Calculations on corundum-type V2O3 (-3.6% biaxial strain in (10-10), no Poisson relaxation) with PET-OMat-S (machine-learned potential) yield an energy relative to the unstrained structure of 40.52 meV atom⁻¹ and an average in-plane stress (σ_xx + σ_yy)/2 (tensile > 0) of -18.19 GPa.

Calculations on NiCrF6 in #148 with MS-B86bl (remark: not the ground state) yield a density of states within about 0.2 eV of the Fermi energy of 0.575 states/eV per atom, a spin polarization P close to the Fermi level of 99.98 % and a largest on-site spin moment of 2.212 μ_B.